* SrPb5S6 (C2/m): r2SCAN+rVV10 Bader volume averaged over Sr sites 18.6 Å^3, Bader volume averaged over Pb sites 24.5 Å^3, Bader volume averaged over S sites 29.3 Å^3
* Rb₂GdYSe₄ (P-3m1): r2SCAN+rVV10 Bader volume averaged over Rb sites 28.2 Å^3, Bader volume averaged over Gd sites 17.6 Å^3, Bader volume averaged over Y sites 15.4 Å^3, Bader volume averaged over Se sites 38.3 Å^3
* YAs₃S₆ (P2₁/m): r2SCAN+rVV10 Bader volume averaged over Y sites 13.8 Å^3, Bader volume averaged over As sites 18.2 Å^3, Bader volume averaged over S sites 25.8 Å^3
* CsAgSnCl₆ (P312): r2SCAN+rVV10 Bader volume averaged over Cs sites 38.8 Å^3, Bader volume averaged over Ag sites 19.7 Å^3, Bader volume averaged over Sn sites 12.5 Å^3, Bader volume averaged over Cl sites 32.3 Å^3
* zinc-blende cadmium sulphide: DFT-r2SCAN Bader volume averaged over Cd sites 20.8 Å^3, Bader volume averaged over S sites 30.0 Å^3
* CaPt3Ge (P4mm): DFT-r2SCAN Bader volume averaged over Ca sites 12.9 Å^3, Bader volume averaged over Pt sites 21.7 Å^3, Bader volume averaged over Ge sites 14.5 Å^3
* ScBC (Immm): DFT-r2SCAN Bader volume averaged over Sc sites 9.6 Å^3, Bader volume averaged over B sites 6.7 Å^3, Bader volume averaged over C sites 10.8 Å^3
* In₃AlCl₆ (Cmc2₁): r2SCAN+rVV10 Bader volume averaged over In sites 31.8 Å^3, Bader volume averaged over Al sites 4.5 Å^3, Bader volume averaged over Cl sites 34.3 Å^3
* Ba3ZrSn2O9 (P-3m1): DFT-r2SCAN Bader volume averaged over Ba sites 21.9 Å^3, Bader volume averaged over Zr sites 9.8 Å^3, Bader volume averaged over Sn sites 9.6 Å^3, Bader volume averaged over O sites 13.4 Å^3
* Gd₃BiO₇ (Cmcm): DFT-r2SCAN Bader volume averaged over Gd sites 14.7 Å^3, Bader volume averaged over Bi sites 12.7 Å^3, Bader volume averaged over O sites 14.4 Å^3
* La₂Y (Immm): DFT-r2SCAN Bader volume averaged over La sites 37.4 Å^3, Bader volume averaged over Y sites 32.2 Å^3
* ZnCo₂F₆ (P-31m): r2SCAN+U Bader volume averaged over Zn sites 8.8 Å^3, Bader volume averaged over Co sites 9.1 Å^3, Bader volume averaged over F sites 12.6 Å^3
* Y2ScN3 (P-3m1): DFT-r2SCAN Bader volume averaged over Y sites 12.6 Å^3, Bader volume averaged over Sc sites 9.3 Å^3, Bader volume averaged over N sites 15.6 Å^3
* FeV2O6 (P21/c): r2SCAN+U Bader volume averaged over Fe sites 7.6 Å^3, Bader volume averaged over V sites 6.6 Å^3, Bader volume averaged over O sites 11.4 Å^3
* ScTaFeRu (P4mm): DFT-r2SCAN Bader volume averaged over Sc sites 10.2 Å^3, Bader volume averaged over Ta sites 14.0 Å^3, Bader volume averaged over Fe sites 16.7 Å^3, Bader volume averaged over Ru sites 20.6 Å^3
* Ag₅Au₆Sb (Immm): DFT-r2SCAN Bader volume averaged over Ag sites 16.0 Å^3, Bader volume averaged over Au sites 19.4 Å^3, Bader volume averaged over Sb sites 19.8 Å^3